Computed values

| Crystal | Case | Theory | Remark | Substitutional sulfur energy relative to the most stable sulfur state there [eV] | Relative stability of the S_Ru–V_Ru pair (energy above the most stable S state there) [eV] | Energy penalty for S as an interstitial or interstitialcy relative to its most stable state there [eV] |
|---|---|---|---|---|---|---|
| S diffusion along the coincidence interface of Ru(0001) with Ti-terminated TiN(111) | domain-matched at 16:13 surface unit cells, 13.9° twist, TiN carrying strains of 0.3% and 0.3% | PBEsol | the same calculation in r2SCAN missed its lab check; an idealized interface | 0.00 | 1.05 | 1.18 |